DFT results

compound  space group  functional  result
monoclinic Hf2RuSi2  C2/m, #12  PET-OMAD-S (machine-learned potential)  shear modulus (Hill average) 91.61 GPa; Young's modulus (Hill average) 232.1 GPa; Poisson's ratio (Hill average) 0.267; longitudinal speed of sound in a polycrystal 5.225 km/s; transverse speed of sound in a polycrystal 2.947 km/s; elastic Debye temperature 385.8 K
tetragonal Ni2Ta5Ti  P-4m2, #115  EAM (force field)  shear modulus (Hill average) 37.66 GPa; Young's modulus (Hill average) 103.0 GPa; elastic constant C11 270.3 GPa; elastic constant C12 64.66 GPa; elastic constant C13 62.31 GPa; elastic constant C33 254.4 GPa
tetragonal AsBrSr2  I41/amd, #141  HSE06  shear modulus (Hill average) 19.76 GPa; Young's modulus (Hill average) 48.31 GPa; elastic constant C11 82.48 GPa; elastic constant C12 16.29 GPa; elastic constant C13 13.38 GPa; elastic constant C33 33.60 GPa
trigonal La2Pt6Zn  P-3m1, #164  PET-MAD-S 1.6 (machine-learned potential)  shear modulus (Hill average) 38.24 GPa; Young's modulus (Hill average) 104.0 GPa; elastic constant C11 200.9 GPa; elastic constant C12 88.53 GPa; elastic constant C13 98.82 GPa; elastic constant C33 151.8 GPa